Crystal & Symmetry & Case & Functional & Remark & Result & measured \\
\hline
HgIn2PbCl4 & C2/m & (010) surface, 4.3 Å film & DFT-r2SCAN & - & ionization energy 5.86 eV & - \\
LiH2SeI & Pmma & neutral Li self-interstitial (Li_{i}), 40-atom supercell & DFT-PBEsol & - & net spin moment of the cell 1 μB; largest spin moment on one atom 0.063 μB & - \\
RuZn3Cd3 & C2/m & - & r2SCAN+SOC & - & density of states within about 0.4 eV of the Fermi level 0.372 states/eV per atom & - \\
Au2Ga2Sn(0001) & P6_3/mmc & 19.1 Å slab & DFT-r2SCAN & doubtful & density of states within about 0.2 eV of the Fermi level 0.332 states/eV per atom & - \\
NaCaVO4 & Cmcm & Zr substituting for V, 1 in 4 & DD-RSH-CAM & doubtful: the run may have ended in a false, metastable or unconverged electronic or spin state & calculated widest gap near the Fermi level 4.093 eV; calculated gap between filled and empty levels 0.000 eV; largest spin moment on one atom 0.464 μB & - \\
Mg2AuAg & Fm-3m & Ca-for-Mg substitution (Ca_{Mg}), substituted fraction x = 1/16 & MS0 & doubtful: it includes the strain energy of another functional's geometry & substitution energy 0.47 eV & - \\
Rh3Cu & I4/mmm & Ag-for-Cu substitution (Ag_{Cu}), substituted fraction x = 1/8 & DFT-r2SCAN & - & substitution energy 0.93 eV & - \\
Al5N2AsSb2 & Imm2 & - & MN12-SX & - & calculated band gap 0.00 eV & - \\
TiAl5(010) & C2/m & 8.5 Å slab & v2-sregTM & - & calculated band gap 0.00 eV & - \\
K2NaInSb2 & Cmce & neutral In vacancy, 24-atom cell, from the pure elements & r2SCAN+D3(BJ) & doubtful: it includes the strain energy of another functional's geometry & formation energy 2.95 eV & - \\
SrH2PbO2Br2 & Cm & N-for-O substitution (N_{O}) (2-fold site), substituted fraction x = 1/16 & r2SCAN+rVV10 & - & net spin moment of the cell 1 μB & - \\
strontium stannate & Imma & P-for-O substitution (P_{O}) (4-fold site), x_P = 4.17% & DFT-PBEsol & - & net spin moment of the cell 1 μB; largest spin moment on one atom 0.426 μB & - \\
Ga2Al3P5 & Cm & - & MN15-L & - & onset of strong absorption (10 per μm) 3.974 eV; reflectance at 589 nm 24.52 %; refractive index at 589 nm 2.962; extinction coefficient at 589 nm 0.000; refractive index at 193 nm 1.881; extinction coefficient at 193 nm 3.085 & - \\
Fe2Ir3(0001) & R-3m & 10.6 Å slab & DFT-PBEsol & - & magnetic moment 0.94 μB per atom & - \\
Pd5Sn & R32 & neutral H in an interstitial position (H_{i}), 24-atom simulation cell, Sn-rich chemical potentials & DFT-r2SCAN & - & formation energy -0.03 eV & - \\
Sn4GeSi9 & Cm & neutral Sn monovacancy (V_{Sn}) (site 4 of 4), 42-atom supercell & DFT-PBEsol & doubtful: a label or description may not fit the structure that was computed & density of states within about 0.4 eV of the Fermi level 0.197 states/eV per atom & - \\
ScZrTi2P2 & I4mm & - & MACE-MPA-0 (machine-learned potential) & - & elastic constant C44 82.13 GPa; Poisson's ratio (Hill average) 0.263; longitudinal speed of sound in a polycrystal 7.086 km/s; transverse speed of sound in a polycrystal 4.018 km/s; elastic Debye temperature 522.7 K & - \\
Sr5Ag2Zn & Fmmm & Y-for-Sr substitution (Y_{Sr}) (9-fold site), substituted fraction x = 1/20 & DFT-HSE06 & - & substitution energy 0.49 eV & - \\
ZrAuIn(11-20) & P6_3/mmc & 4.8 Å slab & BLYP & doubtful: it includes the strain energy of another functional's geometry & surface energy 0.81 J/m² & - \\
Ba4TeSe3 & Im-3m & - & DFT-r2SCAN & - & formation energy -2.11 eV per atom & - \\
MgTi3C & Pm-3m & neutral C monovacancy (V_{C}), 40 atoms per supercell, pure elements as reference & DFT-PBEsol & - & formation energy 2.84 eV & - \\
NbW(111) & Fd-3m & 7.4 Å slab & DFT-PBEsol & - & density of states within about 0.2 eV of the Fermi level 1.116 states/eV per atom & - \\
GaAlAs2(100) & Imm2 & 3.7 Å slab & DFT-PBEsol & - & work function 5.46 eV & - \\
Y2SiS & I4_1/amd & neutral S monovacancy (V_{S}), 32-atom supercell & DFT-PBEsol & - & density of states within about 0.4 eV of the Fermi level 0.345 states/eV per atom & - \\
Ga2SnTe(110) & I-42d & 13.1 Å slab & WC & doubtful: it includes the strain energy of another functional's geometry & surface energy 0.49 J/m² & - \\
Sr-åkermanite (Sr2MgSi2O7) & P-421m & - & DFT-PBEsol & - & formation energy -3.09 eV per atom & formation enthalpy = -921.74 kcal/mol (298 K) \\
Sr4CaCdP2Bi2 & P4/mmm & - & SevenNet-l3i5 (machine-learned potential) & - & bulk modulus 43 GPa & - \\
Ti3V2C5(010) & C2/m & 8.4 Å slab & v2-sregTM & - & calculated band gap 0.00 eV & - \\
copper germanium sulfide & Imm2 & Si-for-Cu substitution (Si_{Cu}), substituted fraction x = 1/10 & r2SCAN+SOC & - & density of states within about 0.4 eV of the Fermi level 0.172 states/eV per atom & - \\
VSn2 & - & (0001)-oriented film, ca. 7 Å thick & TASK & - & density of states within about 0.2 eV of the Fermi level 0.541 states/eV per atom; spin polarisation near the Fermi level -5.21 %; largest spin moment on one atom 2.855 μB & - \\
Nb4WSi3 & I4/mcm & (101) surface, 11.2 Å film & DFT-r2SCAN & - & density of states within about 0.2 eV of the Fermi level 0.486 states/eV per atom & - \\
Zr3PtCu2Al3 & P-62m & - & EAM (force field) & doubtful: it relaxed to a cell whose proportions differ from the given one's by over 8% & elastic constant C44 31.53 GPa; Poisson's ratio (Hill average) 0.412; longitudinal speed of sound in a polycrystal 4.389 km/s; transverse speed of sound in a polycrystal 1.696 km/s; elastic Debye temperature 221.8 K & - \\